1. La<sub>3</sub>Mn<sub>4</sub>Sn<sub>4</sub> (Immm): r2SCAN meta-GGA formation energy per atom -0.56 eV per atom